DFT results

2H-WSe2, (O_{Se}–V_{W}) defect complex, 2H phase, experimental lattice parameters, 0 charge state, Cs symmetry by HSE06 (remark: the ground state's spin is unsure) => average distance between the defect O atom and 2 neighboring W atoms 1.944 Å